Q: What does PET-MAD-S 1.6 (machine-learned potential) give for Cd₃Mg₅S₈ (P3m1)?
A: The bulk modulus is 59 GPa.

Q: What does r²SCAN+rVV10 give for Li₂GeWO₆ (P4/m) (remark: doubtful: it includes the strain energy of another functional's geometry)?
A: The formation energy is -2.1 eV/atom.

Q: What does PBE0@PBE give for NaBiSn2O6 (P4mm) (at 1.5 GPa)?
A: The calculated band gap is 3.9 eV.

Q: What does PBE+U give for Rb₂FeSi₂O₆ (C222₁)?
A: The net magnetic moment is 0.4 μB/atom.